Computed values

compound & system & theory & remark & wave number (harmonic) [1/cm] & harmonic wavenumber after deuteration (H → D) [1/cm] \\
\hline
(101)-oriented alpha-cristobalite SiO2 with 4.9 Q3 Si-OH surface sites per nm² & band of the Si-O stretch of O bonded to Si and Zr (one mode per cell) at the reacting site after the step Zr-O-H* + Hf(NMe2)4 → Zr-O-Hf(NMe2)3* + HNMe2 (earlier: ZrCl4 binds at O-H and loses Cl as HCl, then H2O replaces the grafted group's Cl with OH, releasing HCl (three times)), 1.6 nm² cell & r2SCAN+rVV10 & such values missed their lab check in r2SCAN+rVV10; the product may have lower forms & 1034 & 1027 \\